Simulation summary

Compound & Symmetry & Case & Theory & Remark & Result \\
\hline
In4GaAs3Sb2 & R3m & (11-20) surface, 4.4 Å film & HSE06 & - & theoretical smallest direct gap 2.163 eV \\
VMo(1 1 1) & No. 227 & 10.5 Å slab & PBEsol & - & density of states within about 0.2 eV of the Fermi level 0.974 states/eV per atom \\
YPd$_{5}$Al$_{2}$(1 0 0) & No. 139 & 10.2 Å slab & PBEsol & - & work function 4.37 eV \\
Cs$_{2}$LiSb & No. 63 & Ge substitutional on Sb, sublattice concentration 1/8 & HSE06 & - & theoretical widest gap near the Fermi level 0.840 eV; theoretical gap between filled and empty levels 0.840 eV; net spin moment of the cell 1 μB; largest spin moment on one atom 0.291 μB \\
TiTaO$_{4}$(0 1 0) & No. 13 & 11.3 Å slab & PBEsol & - & surface energy 1.40 J/m2 \\
Sc$_{4}$Co$_{3}$Cu & No. 123 & - & N12 & - & magnetic moment 0.02 μB/atom \\
Ag$_{2}$AlF$_{5}$(1 0 0) & No. 71 & 9.2 Å slab & SOGGA & - & electron affinity 4.60 eV \\
ZrAuGe2 & C2/m & Hg substituting for Au, 1 in 8 & vdW-DF3-opt1 & doubtful: it includes the strain energy of another functional's geometry & substitution energy 0.54 eV \\
enargite-type Cu$_{3}$SbS$_{4}$ & - & Ge substitutional on Cu (site 2 of 2), sublattice concentration 1/12 & r²SCAN & - & substitution energy 0.64 eV \\
V3C2 & R-3c & neutral H interstitial, 40-atom cell, V-rich & MACE-MPA-0 (machine-learned potential) & - & formation energy -0.34 eV \\
YAl$_{4}$Sn & No. 216 & - & LDA & - & density of states within about 0.4 eV of the Fermi level 0.602 states/eV per atom \\
Cu8GaGe2 & Immm & - & r²SCAN & - & volume 12.9 Å³/atom \\